First-principles data

Q: What does vdW-DF-cx give for Al substituting for V in Sr3V2O8 (R-3m) (25% Al) (remark: doubtful: the cell's symmetry or starting geometry may have kept it from a lower structure)?
A: The maximum atom-resolved spin moment is 0.453 Bohr magnetons.

Task: estimate the HSE06 result for cubic intermetallic NbCo4Ag (F-43m).
Answer: maximum atom-resolved spin moment 2.006 Bohr magnetons